First-principles data

Within r2SCAN+rVV10, amorphous Al39Si31Hf21Zr9 oxynitride with 44% N (remark: a learned potential made the glass) is found to have a high-frequency relative permittivity (ε∞) of 4.08 and a static dielectric constant κ of 12.0.
amorphous Al89Si11 oxynitride with 50% N was studied in r2SCAN+rVV10 (remark: a learned potential made the glass), where its high-frequency relative permittivity (ε∞) equals 3.54 and its static dielectric constant κ equals 9.32.
amorphous Y39Hf31Zr30 oxide was studied in r2SCAN+rVV10 (remark: a learned potential made the glass), where its high-frequency relative permittivity (ε∞) equals 4.33 and its static dielectric constant κ equals 24.1.
HfBaOx glass (Hf:Ba = 52:48) was studied in r2SCAN+rVV10 (remark: a learned potential made the glass), where its high-frequency relative permittivity (ε∞) equals 3.64 and its static dielectric constant κ equals 15.6.
Within r2SCAN+rVV10, Si-B-Al-O-N glass (cation ratio Si:B:Al = 57:33:10, N/(N+O) = 0.16) (remark: a learned potential made the glass; the cells have voids) is found to have a high-frequency relative permittivity (ε∞) of 2.31 and a static dielectric constant κ of 4.13.
AlHfOx glass (Al:Hf = 50:50) was studied in r2SCAN+rVV10 (remark: a learned potential made the glass), where its high-frequency relative permittivity (ε∞) equals 3.71 and its static dielectric constant κ equals 13.8.
HfYSiOx glass (Hf:Y:Si = 50:26:24) was studied in r2SCAN+rVV10 (remark: a learned potential made the glass), where its high-frequency relative permittivity (ε∞) equals 3.73 and its static dielectric constant κ equals 15.6.
Hf-Al-O-N glass (cation ratio Hf:Al = 89:11, N/(N+O) = 0.07) was studied in r2SCAN+rVV10 (remark: a learned potential made the glass), where its high-frequency relative permittivity (ε∞) equals 4.50 and its static dielectric constant κ equals 20.6.
Within r2SCAN+rVV10, Hf-Y-Al-O-N glass (cation ratio Hf:Y:Al = 51:28:21, N/(N+O) = 0.47) (remark: a learned potential made the glass) is found to have a high-frequency relative permittivity (ε∞) of 5.19 and a static dielectric constant κ of 20.5.
Within r2SCAN+rVV10, amorphous Si62Al18P13Mg7 oxide (remark: a learned potential made the glass) is found to have a high-frequency relative permittivity (ε∞) of 2.21 and a static dielectric constant κ of 4.41.
Within r2SCAN+rVV10, TaTiBiTeOx glass (Ta:Ti:Bi:Te = 31:31:17:21) (remark: a learned potential made the glass) is found to have a high-frequency relative permittivity (ε∞) of 4.78 and a static dielectric constant κ of 25.9.
Ge–Sb–Se–S glass (20 at.% Ge, 22 at.% Sb, 43 at.% Se and 15 at.% S) was studied in r2SCAN+rVV10 (remark: a learned potential made the glass), where its high-frequency relative permittivity (ε∞) equals 8.93 and its static dielectric constant κ equals 18.9.